First-principles data

According to DD-PBE0, interstitial O in amorphous Ga-Zn oxide (Ga:Zn = 2:1) (at a site where it rests at charge 0 as a peroxide ion, with O bonded to Ga at 1.89 Å, Zn at 2.22 Å, and O bonded to Ga at 1.86 Å, Zn at 2.05 Å, Fermi level at the conduction band minimum, against ½O2) (remark: a learned potential made the glass; not checked against measurements, and a related check on crystals missed; one site in one model) has a formation energy (charge 0) of 1.06 eV and a formation energy (charge -2) of -3.35 eV.
At the r²SCAN+rVV10 level, (La, Ga)-codoped Hf0.5Zr0.5O2 in the antipolar Pbca structure (3.12% and 3.12% cation substitution, respectively, with compensating vacancies at 1.56% of O sites) (0 GPa, Hf15Zr15LaGaO63 quasirandom supercell, single configuration) shows a mean Bader charge of La of 2.13 e, a mean Bader charge of Hf of 2.72 e, a mean Bader charge of Zr of 2.69 e, a mean Bader charge of Ga of 2.01 e and a mean Bader charge of O of -1.35 e.
According to HSE06 hybrid DFT, Y at a substitutional site (YSi) in diamond cubic silicon (Fd-3m) (charge 0, spin 1/2, about C1 symmetry, nucleus: Si with 4 Si at 2.35 to 2.36 Å, 5.32 Å from the atom with the most spin) (remark: sensitive to the k-mesh; the isotropic part lacks core polarization) has a principal ²⁹Si hyperfine value (smallest in size) of -26.0 MHz, a principal ²⁹Si hyperfine value (middle in size) of -26.3 MHz and a principal ²⁹Si hyperfine value (largest in size) of -37.4 MHz.
According to HSE06 on r²SCAN+rVV10 geometries, zinc blende AlN with Mg on 16.7% of the cation sites and Hf on 16.7% of the cation sites (stress-free, one quasi-random Al32Mg8Hf8N48 cell) (remark: this method missed its lab check) has a theoretical band gap (counting any defect levels) of 3.25 eV.
According to r²SCAN+rVV10 with PBEsol's Born charges and ε∞, a (001) superlattice of rutile TiO2 and GeO2 (2 and 2 cation planes in turn, stress-free, space group P-421m, the ideal rutile cell's axes a ≤ b, single domain at 0 K and fixed strain) (remark: this method missed its lab check; undoped rutile TiO2 comes out much too soft) has a mean static permittivity of 88.7, a static permittivity normal to the layers of 28.6, a static permittivity along a of 119, a static permittivity along b of 119 and a static permittivity along c of 28.6.
According to r²SCAN+rVV10//rev-vdW-DF2, the elementary step MoO2Br2* + SiH3* → MoO2Br* + SiH3Br* on Si-terminated Mo3Si(110) (remark: this method puts whole depositions too far uphill) has a reaction energy (each species adsorbed separately) of 0.15 eV.
According to DFT (PBEsol), Pca2₁ HfO2 with 3.12% V on cation sites and 1.56% N on anion sites (zero stress, one Hf31VO63N SQS supercell, best unconstrained minimum-energy path found for switching 32 f.u.) (remark: not checked against measurements) has a switching barrier of 58.7 meV per formula unit.
At the optB88-vdW//rev-vdW-DF2 level, the cyclic adsorbate cyclo[C(CH2CH3)CH2CH2CHCHCH] on a Ru(10-11) slab (remark: the same calculation in rev-vdW-DF2 missed its lab check on binding energies) shows a harmonic free energy of adsorption at 10 Pa (200 °C) of -1.33 eV, a harmonic free energy of adsorption at 10 Pa (300 °C) of -1.03 eV and a harmonic free energy of adsorption at 10 Pa (400 °C) of -0.73 eV.